DFT results

evGW@r²SCAN predicts that AsSO3F in P21/m, No. 11 has a calculated smallest direct gap of 7.471 eV. HSE06+D3(BJ) predicts that TiSnSe4 in P-3m1 has a calculated smallest direct gap of 0.847 eV, a shear modulus (Hill average) of 28.35 GPa, a Young's modulus (Hill average) of 70.13 GPa, an elastic constant C11 of 132.2 GPa, an elastic constant C12 of 31.06 GPa and an elastic constant C13 of 16.49 GPa.